Q: What does rev-vdW-DF2 give for *CH3Br → *CH3 + *Br on the N/Ti-terminated TiN(100) facet (remark: this method missed its lab check)?
A: The energy barrier for the surface reaction from the adsorbed initial state is 0.36 eV and the apparent activation barrier, referenced to the gas-phase reactant is -0.13 eV.

Q: What does RPBE//rev-vdW-DF2 give for the reaction CH3C(O)O* → CH2C(O)O* + H* on Ir(211)?
A: The energy barrier for the surface reaction from the adsorbed initial state is 1.80 eV.

Task: estimate the RPBE//rev-vdW-DF2 result for the surface reaction Cp(ads) → CHCHCHCHCH(ads) on Ru(10-11).
Answer: energy barrier for the surface reaction from the adsorbed initial state 0.58 eV

Task: estimate the r2SCAN+rVV10//rev-vdW-DF2 result for O3* → O2* + O* on Rh(111) with 9.9 × 10¹⁴ O atoms/cm² present beforehand (slab cell with a surface area of 1.01 nm²) (remark: the same calculation in rev-vdW-DF2 missed its lab check on clean surfaces' barriers; the layer rearranges into a higher form than its reference, and a lower one may exist; it may split as it lands; the saddle has no imaginary mode on a rigid slab; the search may have missed a lower arrangement of the layer; the slab's lower magnetic state isn't used).
Answer: energy barrier for the surface reaction from the adsorbed initial state 0.40 eV

Task: estimate the r2SCAN+rVV10//rev-vdW-DF2 result for SiH3SiH2SiH2* → SiH2SiH2* + SiH3* on hex. MoSi2(10-11) (Si-term.) (remark: the same calculation in rev-vdW-DF2 missed its lab check; a bond is so stretched that an adsorbate may be little more than its pieces; only an estimate, as no saddle converged; further bonds break past the saddle).
Answer: energy barrier for the surface reaction from the adsorbed initial state 0.86 eV

Q: What does rev-vdW-DF2 give for the bond scission of adsorbed CH3CHCHC that gives CH2CHCHC* and H* on nickel (111) (remark: this method missed its lab check)?
A: The energy barrier for the surface reaction from the adsorbed initial state is 0.42 eV.

Q: What does rev-vdW-DF2 give for dissociation of adsorbed SiHCl2 into SiHCl* and Cl* on Si-terminated Mo3Si(110) (remark: this method missed its lab check)?
A: The energy barrier for the surface reaction from the adsorbed initial state is 0.18 eV.

Q: What does optB88-vdW//rev-vdW-DF2 give for the cleavage of adsorbed TiBr2 into adsorbed TiBr and one Br adatom on the Si-terminated (021) face of TiSi2 in the C49 structure (lattice constants ordered a < c < b) (remark: the same calculation in rev-vdW-DF2 missed its lab check)?
A: The energy barrier for the surface reaction from the adsorbed initial state is 0.25 eV.

Task: estimate the r2SCAN+rVV10//rev-vdW-DF2 result for the dissociation of adsorbed CH3C(CH2)CH3 into adsorbed CH3C(CH)CH3 and H on Mo/N-terminated β-Mo2N(001) (remark: the same calculation in rev-vdW-DF2 missed its lab check).
Answer: energy barrier for the surface reaction from the adsorbed initial state 0.63 eV and apparent activation barrier, referenced to the gas-phase reactant -1.06 eV

Task: estimate the rev-vdW-DF2 result for H loss from cyclic CH(SiH)CHCHCHCH* to cyclic CH(Si)CHCHCHCH* and adsorbed H on Si-terminated CoSi2(111) (remark: this method missed its lab check).
Answer: energy barrier for the surface reaction from the adsorbed initial state 0.88 eV

Task: estimate the rev-vdW-DF2 result for WO2I* → WO2* + I* on the Si-terminated tetragonal WSi2(112) surface (remark: this method missed its lab check).
Answer: energy barrier for the surface reaction from the adsorbed initial state 0.16 eV

Q: What does optB88-vdW//rev-vdW-DF2 give for SiI2CH3* → CH3* + SiI2* on Si-terminated NbSi2(10-12) (remark: the same calculation in rev-vdW-DF2 missed its lab check)?
A: The energy barrier for the surface reaction from the adsorbed initial state is 1.17 eV.

Task: estimate the RPBE//rev-vdW-DF2 result for the dissociation of adsorbed HI into H and I adatoms on Si-terminated PtSi(011) (lattice constants b < a < c) (remark: the saddle is mainly another motion than the bond's breaking; the reactant is unbound in this method, so this means little).
Answer: energy barrier for the surface reaction from the adsorbed initial state 0.07 eV

Task: estimate the RPBE//rev-vdW-DF2 result for the reaction Ni(tmeda)Cl* → NiCl* + tmeda* on Ni/Si-terminated NiSi(111) (tmeda: tetramethylethylenediamine).
Answer: energy barrier for the surface reaction from the adsorbed initial state 0.26 eV

Q: What does r2SCAN+rVV10//rev-vdW-DF2 give for the bond scission of adsorbed CH3N(CH3)CH2C(CH3)O that gives CH3N(CH3)CH2C(CH2)O* and H* on copper (111) (remark: the same calculation in rev-vdW-DF2 missed its lab check)?
A: The energy barrier for the surface reaction from the adsorbed initial state is 0.84 eV and the apparent activation barrier, referenced to the gas-phase reactant is -0.36 eV.

Q: What does r2SCAN+rVV10//rev-vdW-DF2 give for the ring-opening step cyclo[CCCCCH(O)CH]* -> CCHCH(O)CCC* on the Mo(110) surface (remark: the same calculation in rev-vdW-DF2 missed its lab check)?
A: The energy barrier for the surface reaction from the adsorbed initial state is 0.44 eV.

Task: estimate the RPBE//rev-vdW-DF2 result for dissociation of adsorbed AlBrCl2 into adsorbed AlCl2 and an adsorbed Br atom on Al-terminated γ-TiAl(110).
Answer: energy barrier for the surface reaction from the adsorbed initial state 0.16 eV and apparent activation barrier, referenced to the gas-phase reactant -1.07 eV

Task: estimate the rev-vdW-DF2 result for the reaction Ni(acac)2* → Ni(CH3C(O)CHC(CH2)O)(acac)* + H* on Si-terminated NiSi2(111) (acac: acetylacetonate) (remark: this method missed its lab check; a lower path, on which other bonds change too, may exist; the barrier may be too low, as DFT didn't follow the whole path).
Answer: energy barrier for the surface reaction from the adsorbed initial state 1.16 eV and apparent activation barrier, referenced to the gas-phase reactant -0.63 eV

Q: What does r2SCAN+rVV10//rev-vdW-DF2 give for the bond scission of adsorbed WCl5 that gives WCl4* and Cl* on tungsten (110) (remark: the same calculation in rev-vdW-DF2 missed its lab check; it probably has a faster way to split)?
A: The energy barrier for the surface reaction from the adsorbed initial state is 0.07 eV and the apparent activation barrier, referenced to the gas-phase reactant is -6.07 eV.

Task: estimate the r2SCAN+rVV10//rev-vdW-DF2 result for dissociation of H from adsorbed AlH2(N(CH3)3), leaving AlH(N(CH3)3)* with H* also adsorbed, on the Al-terminated (100) facet of RuAl (remark: the same calculation in rev-vdW-DF2 missed its lab check).
Answer: energy barrier for the surface reaction from the adsorbed initial state 1.24 eV

Task: estimate the r2SCAN+rVV10//rev-vdW-DF2 result for the dissociation of CH3N* into CH2N* and H* on N-terminated ε-TaN(10-11) (remark: the same calculation in rev-vdW-DF2 missed its lab check).
Answer: energy barrier for the surface reaction from the adsorbed initial state 0.90 eV

Q: What does optB88-vdW//rev-vdW-DF2 give for the reaction Hf(N(CH3)2)2(NH)* → Hf(N(CH3)2)2* + NH* on Hf/N-terminated HfN(100) (remark: the same calculation in rev-vdW-DF2 missed its lab check; the program warned about an electronic state)?
A: The energy barrier for the surface reaction from the adsorbed initial state is 1.95 eV.

Q: What does rev-vdW-DF2 give for the reaction AlH2(dmap)* → AlH2* + dmap* on Al/Ni-terminated NiAl(110) (dmap: 1-dimethylamino-2-propoxide) (remark: this method missed its lab check; only an estimate, as no saddle converged)?
A: The energy barrier for the surface reaction from the adsorbed initial state is 1.59 eV and the apparent activation barrier, referenced to the gas-phase reactant is -0.59 eV.

Task: estimate the optB88-vdW//rev-vdW-DF2 result for the reaction (EtCp)* → cyclo[C(CHCH3)CHCHCHCH]* + H* on Al/Ir-terminated IrAl(110) (remark: the same calculation in rev-vdW-DF2 missed its lab check).
Answer: energy barrier for the surface reaction from the adsorbed initial state 0.32 eV

Q: What does rev-vdW-DF2 give for CH2_ad → CH_ad + H_ad on δ-Ni2Si (100) (Ni-terminated, axes b < a < c) (remark: this method missed its lab check)?
A: The energy barrier for the surface reaction from the adsorbed initial state is 0.86 eV.

Task: estimate the optB88-vdW//rev-vdW-DF2 result for the elementary step CH3N* + * → CH2N* + H* on θ-CuAl2(001) with Al termination (remark: the same calculation in rev-vdW-DF2 missed its lab check).
Answer: energy barrier for the surface reaction from the adsorbed initial state 1.32 eV